First-principles data

## AlN (P63mc) with Si on 1.39% of the Al sites (6.7×10²⁰ cm⁻³), periodic array of neutral dopants, at the undoped r2SCAN lattice, site symmetry m
r²SCAN results
remark: not checked against measurements; another form is close in energy, and other methods may prefer it
average linear lattice strain if the cell were allowed to relax: -0.030 %
c-axis strain ε_c for an unconstrained cell: 0.115 %
linear strain transverse to c on releasing the cell constraint: -0.102 %
lattice strain Δa/a_0 normalised by the number of dopant atoms per unit volume: -0.44 Å3
calculated energy gap change attributable purely to doping-induced lattice strain: 0.020 eV

## argutite (germanium dioxide), (N_O–F_O) defect complex, charge 0, C2v symmetry, local vibrational mode: the highest of 2
HSE06 at r2SCAN's lattice results
remark: its lab check passed, but had no case like this; may lie within the host's longitudinal optical band
ω_harm: 917 cm-1

## monoclinic HfO2 (P21/c), La on Hf's site next to Sc on Hf's site, charge -1, spin 1/2, about C1 symmetry, nucleus: Hf with 7 O at 2.05 to 2.22 Å, 3.05 Å from the atom with the most spin
PBEsol on HSE06 geometries results
remark: this charge is never the stable one; the isotropic part lacks core polarization
¹⁷⁷Hf isotropic hyperfine parameter a_iso: -7.63 MHz
axial part (A∥ − A_iso)/2 of the ¹⁷⁷Hf hyperfine tensor: -0.32 MHz

## Ga2Se2Te quintuple layer of α-In2Se3 type (Te-Ga-Se-Ga-Se from the top), relaxed starting from the polar arrangement, bottom metal 4-fold, top metal 6-fold coordinated
LDA results
remark: not checked against measurements; rough, as the gap is nearly or fully closed
vacuum-aligned VBM (upper-side vacuum): -5.064 eV
CBM vs. vacuum (top surface): -5.067 eV

## dissociative electron ionisation of an isolated Co(CO)2(NO)(PH3) molecule into Co(CO)2(NO)⁺, neutral PH3 and 2 outgoing electrons
CCSD(T)//ωB97X-D3(BJ) results
remark: not checked against measurements; some of this molecule's thresholds have a large triples correction
0 K thermochemical threshold energy: 9.24 eV

## amorphous Ga-Zn oxide (Ga:Zn = 1:2), O atom (neighbours Ga at 1.86 Å (which has 4 O), Ga at 1.89 Å (3 O), Zn at 1.91 Å (3 O); 2.85 Å from the defect) at an O vacancy with one H 3.8 Å away (charge -1; as H on metal; the missing O was bonded to 2 Ga and 1 Zn; the metals nearest to the vacant site are Zn at 1.7 Å, Ga at 1.8 Å, Zn at 2.1 Å, Zn at 2.4 Å and Zn at 2.8 Å)
LAK ΔSCF on r2SCAN geometries results
remark: not checked against measurements; a learned potential made the glass; metals trap two of the electrons, and in HSE06 such forms are almost never as stable as charge +1; without the cell's charged background, about 0.2 eV higher per unit of positive charge
O 1s binding energy relative to the average for oxygen in the defect-free film: 0.05 eV

## Al(CH3)2Cl2(ads) on Ni2Al3(10-11) with Al termination
RPBE//rev-vdW-DF2 results
remark: the same calculation in rev-vdW-DF2 missed its lab check
ΔE_form (ref. Al(s), CH4(g), HCl(g), H2(g)): -2.22 eV

## hydrogen–oxygen-vacancy complex in the vicinity of the Si(001)–HfO2 interface, a-HfO2 region, 1.1 Å from interface 1 (top face of Si(001) facing HfO2)
HSE results
remark: one site in one model; includes a wider rearrangement of the stack; its depth differs with its charge; this method missed its lab check
thermodynamic charge-state transition energy (+1/-1) from the top of the silicon valence band: 1.06 eV

## In-Ga-Zn oxide (amorphous, 3:1:1 metal atomic ratio), O atom (bonded to 3 In and 1 Zn at 1.93 to 2.26 Å), sample 5, generated by quenching, no defect introduced
r2SCAN with semicore states results
remark: such values missed their lab check; a learned potential made the glass; the sign means little, as η is near 1
¹⁷O quadrupole coupling constant (C_Q): -2.58 MHz

## vacancy-compensated Ho-doped Pca2₁ HfO2, Ho on 6.25% of cation sites and vacancies on 1.56% of O sites, mechanically free, single SQS configuration Hf30Ho2O63, uniform polarization flip, spacer layers turn polar and polar layers turn into spacers
GGA-PBEsol results
remark: the same calculation in r2SCAN+rVV10 missed its lab check; another path to the same state is lower; real films switch at far lower fields
intrinsic switching field from the maximum slope of the energy path, forward: 16.7 MV/cm
E_c (intrinsic, max. path slope, backward): 14.2 MV/cm

## H2O* on dmbd-precovered Ru(0001) (1.3 dmbd/nm²), 1.59 nm² cell, dmbd: 2,3-dimethylbutadiene
rev-vdW-DF2 results
net Bader charge of the adsorbate: 0.00 e
ΔΦ (after minus before adsorption): -0.10 eV
ω_max of the adsorbate (harmonic): 3529 cm-1

## hydroxylated β-Ga2O3(010), with 5.8 terminal OH and 5.8 bridging OH per nm², C atom (in C4H10GaO; bonded to 3 H and C; one of 2 alike) of the adsorbed product of the step O-GaEt2* + N2O → O-GaEt(OEt)* + N2 (earlier: GaEt3 binds at O-H and loses Et as C2H6), coverage 0.73 per nm²
r2SCAN+rVV10 results
remark: the product may have lower forms
distance from C to its nearest bonded H neighbour: 1.09 Å
maximum C–H bond length: 1.10 Å
r(C-C): 1.51 Å
height h above the top non-H atom of the adsorbate-free slab: 1.7 Å